{"formula": "YRuRhP2", "sg": "I-4m2", "xc": "DFT-r2SCAN", "zz component of the Rh electric-field-gradient tensor in its principal axis system [×10²¹ V/m²]": -0.33, "asymmetry parameter of the electric field gradient at Rh": 0.00, "zz component of the P electric-field-gradient tensor in its principal axis system [×10²¹ V/m²]": 4.01, "asymmetry parameter of the electric field gradient at P": 0.31}
{"formula": "K5Eu2Si4O13F", "sg": "P21/m", "xc": "DFT-r2SCAN", "magnetic moment [μ_B/atom]": 0.48}
{"formula": "NpCuCsS3", "sg": "Cmcm, orthorhombic", "xc": "r2SCAN+rVV10", "mh* (∥ a) [mₑ]": 1.7, "effective hole mass along the crystallographic c axis [mₑ]": 2.2, "hole effective mass along b [mₑ]": 12}
{"formula": "Ni9MgGe2", "sg": "P4/mmm, tetragonal", "xc": "DFT-r2SCAN", "average Mg Bader charge [e]": 1.59, "average Ni Bader charge [e]": -0.22, "average Ge Bader charge [e]": 0.21}
{"formula": "Zr2MnRu5B2", "sg": "P4/mbm", "xc": "DFT-r2SCAN", "Ru–B nearest-neighbor distance [Å]": 2.20, "Mn–Ru nearest-neighbor distance [Å]": 2.61, "Zr–B nearest-neighbor distance [Å]": 2.64}
{"formula": "Zn10Ag2Ca", "sg": "Fmmm, orthorhombic", "xc": "DFT-r2SCAN", "E_form [eV per atom]": -0.11}
{"formula": "Sr(XeF2)3(PF6)2", "sg": "C2/m", "xc": "r2SCAN+rVV10", "calculated lowest direct bandgap including spin-orbit interaction [eV]": 3.59}
{"formula": "Ga2Ti5C3", "sg": "R-3m, rhombohedral", "xc": "DFT-r2SCAN", "number of electrons in occupied 2p states per C atom": 3.4, "normalized first moment of the occupied C 2p projected density of states about EF [eV]": -3.36}